Simulation summary

sodium titanium nitride (NaTi2N3) (I4/mmm, no. 139)
functional: r2SCAN, averaged at 300 K
avg. m_h*: 0.66 m_e

lithium hafnium molybdenum nitride (Li10Hf2MoN8) (P21, no. 4)
functional: r2SCAN, averaged at 300 K
avg. m_h*: 0.75 m_e

Sn2SiSe4 (Pc)
functional: r2SCAN, averaged at 300 K
avg. m_h*: 0.28 m_e

OsSb2 (Pnnm)
functional: r2SCAN+rVV10, averaged at 300 K
avg. m_h*: 0.51 m_e

Ca2Ga2O5 (Ima2)
functional: r2SCAN, averaged at 300 K
avg. m_h*: 1.06 m_e

NaPbAs (P63mc)
functional: r2SCAN, averaged at 300 K
avg. m_h*: 0.44 m_e

rhombohedral GeSe
functional: r2SCAN+rVV10, averaged at 300 K
avg. m_h*: 0.22 m_e

3R-ZrCl2
functional: r2SCAN, averaged at 300 K
avg. m_h*: 0.70 m_e